* Sn5SSe4 [I4/mmm], (100) surface, 8.4 Å film: LDA valence band maximum below the vacuum level 4.7 eV
* Ag3Te(100) surface [#139], 4.3 Å thin film: r²SCAN valence band maximum below the vacuum level 4.2 eV
* Rb2AgTaS4(010) surface [#70], 13.5 Å thin film: LDA valence band maximum below the vacuum level 4.8 eV
* Cs2AsF5 [I4mm], (100) surface, 9.9 Å film: PBEsol valence band maximum below the vacuum level 6.2 eV
* Mg3Bi2, slab cut parallel to the (0001) plane, thickness t ≈ 14 Å: HSE12s valence band maximum below the vacuum level 5.4 eV
* Cs2HgSnTe4 [I-42m], (100) surface, 4.5 Å film: SG4 valence band maximum below the vacuum level 4.8 eV
* WMo2Se4Te2, 2D sheet: MS0 (remark: doubtful) valence band maximum below the vacuum level 5.5 eV
* triclinic CuWO4(110) surface, 6.9 Å thin film: r²SCAN (remark: not the ground state) valence band maximum below the vacuum level 6.5 eV
* Cd3S2Te(10-10) surface [#186], 3.7 Å thin film: HSE06 valence band maximum below the vacuum level 5.6 eV
* BeCd2SeTe2(010) surface [#44], 8.5 Å thin film: HSEsol valence band maximum below the vacuum level 5.5 eV
* RbTiSe2(001) surface [#15], 5.5 Å thin film: PBEsol valence band maximum below the vacuum level 3.8 eV
* rutile MgF2(100) surface [#136], 13.9 Å thin film: LDA valence band maximum below the vacuum level 9.4 eV